Computed values

Hf2VC3 (space group C2/m, no. 12) | LDA (VWN) (remark: doubtful: it includes the strain energy of another functional's geometry) | energy relative to the P2/m ordering: -47.37 meV per atom
CoPtNi2 (space group R-3m, no. 166) | PET-OMat-S (machine-learned potential) | isotropic shear modulus μ (Hill approximation): 97.51 GPa | VRH-averaged elastic modulus E: 253.6 GPa | elastic modulus C11: 382.9 GPa | elastic modulus C12: 151.7 GPa | elastic modulus C13: 119.5 GPa | elastic modulus C33: 359.8 GPa